Simulation summary

(100) Cs$_2$RbMnO$_4$ surface (Imm2), thickness t = 12.5 Å
functional: r2SCAN+rVV10
electron affinity (EA): 1.50 eV

(100) MgZnSe$_2$ surface (Pmn2$_1$), thickness t = 10.2 Å
functional: LDA
electron affinity (EA): 4.03 eV

(010) Sn$_2$Te$_5$ surface (C2/m), thickness t = 8.6 Å
functional: PBEsol
electron affinity (EA): 4.10 eV

HfTiPt$_2$Se$_8$ (C2), free-standing 2D crystal, layer count 2
functional: r2SCAN+D3(BJ)
remark: doubtful: the k-points may have missed a band edge, or a crossing of bands
electron affinity (EA): 4.86 eV

(010) Cs$_2$BeO$_2$ surface (C2/m), thickness t = 8.8 Å
functional: SG4
electron affinity (EA): 1.00 eV

Cs2SnCl2At2 (I4/mmm), (100) surface, 8.3 Å film
functional: HSE06
electron affinity (EA): 2.59 eV

(001) Y$_2$C surface (Fd-3m), thickness t = 5.1 Å
functional: MS0
electron affinity (EA): 2.71 eV

(100) Ba$_2$UCuO$_6$ surface (I4/m), thickness t = 11.4 Å
functional: r2SCAN
electron affinity (EA): 3.72 eV

(10-10) K$_2$AgVCl$_6$ surface (P-3m1), thickness t = 17.8 Å
functional: HSE06
electron affinity (EA): 3.71 eV

(10-11) WN$_2$ surface (P6$_4$22), thickness t = 7.9 Å
functional: r2SCAN
electron affinity (EA): 5.02 eV

(10-10) MgZnSSe surface (P6$_3$mc), thickness t = 10.4 Å
functional: AM05
electron affinity (EA): 3.57 eV

MgMnF4 (C2/c), (001) surface, 7.3 Å film
functional: vdW-DF2
electron affinity (EA): 4.31 eV

(100) In$_3$PAs$_2$ surface (Imm2), thickness t = 4.3 Å
functional: PBEsol
electron affinity (EA): 3.62 eV

(11-20) MgCdZnSe$_3$ surface (P3m1), thickness t = 10.4 Å
functional: LDA
electron affinity (EA): 4.37 eV

(001) BaCrO$_4$ surface (Cmcm), thickness t = 11.9 Å
functional: r2SCAN
electron affinity (EA): 4.51 eV

InSiTe$_3$, free-standing 2D crystal
functional: r2SCAN+rVV10
electron affinity (EA): 4.37 eV

(010) FeBi$_2$F$_8$ surface (C2/m), thickness t = 3.7 Å
functional: PBEsol
electron affinity (EA): 3.69 eV

SnGeSe$_4$ (C2/c), free-standing 2D crystal, layer count 2
functional: rVV10
electron affinity (EA): 5.84 eV

LaAgInGa (F-43m), (110) surface, 5.0 Å film
functional: HSE06
electron affinity (EA): 3.43 eV

(110) Pb$_3$S$_2$I$_2$ surface (C2/m), thickness t = 12.3 Å
functional: HLE17
electron affinity (EA): 4.23 eV

In5Ga3Te2Se6 (Cm), sheet, 2 layers
functional: r2SCAN+D3(BJ)
remark: doubtful
electron affinity (EA): 4.18 eV

(001) CsGaBr$_4$ surface (Pnma), thickness t = 10.0 Å
functional: AM05
electron affinity (EA): 3.38 eV

CdHg4ZnS6 (Cm), (010) surface, 18.4 Å film
functional: r2SCAN
electron affinity (EA): 5.13 eV

(110) CaC$_4$O$_4$ surface (I4$_1$/amd), thickness t = 7.3 Å
functional: HISS
electron affinity (EA): 2.82 eV